DFT results

Compound; Functional; Remark; Result
Cr3Si (100)/ScNi2 (100) interface; r2SCAN+rVV10; -; "work of separation per unit area 4.24 J m-2; closest atomic contact across the interface 2.22 Å; contact potential difference -0.276 eV"
AlAs (001)–Rh2Si interface; r2SCAN; -; interfacial energy 0.848 J m-2
RbO (001)/CuInSe2 (110) interface; r2SCAN+rVV10; -; "work of separation per unit area 0.489 J m-2; closest atomic contact across the interface 3.43 Å; interface dipole potential step ΔV -3.07 eV"
Ni3Si (110)/HfTe2 (0001) interface; r2SCAN+rVV10; -; "work of separation per unit area 1.74 J m-2; closest atomic contact across the interface 2.42 Å; contact potential difference -0.425 eV"
In (101)/Co2Al9 (101) interface, lattice match 2; r2SCAN+rVV10; -; "closest atomic contact across the interface 2.50 Å; contact potential difference -0.224 eV"
Li3NbO4 (110)/Ge3N4 (10-10) interface; r2SCAN+rVV10; -; "work of separation per unit area 1.57 J m-2; closest atomic contact across the interface 1.77 Å; interface dipole potential step ΔV -1.16 eV"
CaI2 (0001)/Ca4As2O (101) heterointerface; r2SCAN+rVV10 with HSE06 band edges; -; "valence band offset (CaI2 relative to Ca4As2O) -2.73 eV; conduction band offset (CaI2 relative to Ca4As2O) -0.312 eV"
CuBr (110)/Ar (100) interface, lattice match 2; r2SCAN+rVV10; -; "work of separation per unit area 0.0882 J m-2; closest atomic contact across the interface 3.60 Å; interface dipole potential step ΔV 0.0564 eV"
R-3m CdCN2(11-20) on P63/mmc MoTe2(0001); r2SCAN+rVV10; -; "work of separation per unit area 0.393 J m-2; closest atomic contact across the interface 3.16 Å; interface dipole potential step ΔV 0.254 eV"
FeS2 (100)/MgS (100) heterointerface; r2SCAN+rVV10 with HSE06 band edges; -; "valence band offset (FeS2 relative to MgS) 0.239 eV; conduction band offset (FeS2 relative to MgS) -1.36 eV"
SnSe2 (0001)/hexagonal MoS2 (0001) heterointerface; r2SCAN+rVV10 with HSE06 band edges; -; "valence band offset (SnSe2 relative to MoS2) -0.601 eV; conduction band offset (SnSe2 relative to MoS2) -0.779 eV"
R-3m RbErO2(10-11) on F-43m GaAs(110); r2SCAN+rVV10 with HSE06 band edges; 4f levels left out; "valence band offset (RbErO2 relative to GaAs) -1.97 eV; conduction band offset (RbErO2 relative to GaAs) 1.81 eV"